First-principles data

NbMo2Be (P42/mmc, No. 131) | r2SCAN+rVV10 | frequency of ⁹³Nb's highest NQR line 23.80 MHz